At the PET-OMat-S (machine-learned potential) level, rhombohedral Ni3Cu3Al2 (space group No. 160) (under 3 GPa pressure) shows a volume of 12 Å³/atom.
At the DFT (PBEsol) level, 2H-Si0.5Ge0.5 (-2.4% isotropic strain within the (0001) plane) shows a volume of 20 Å³/atom.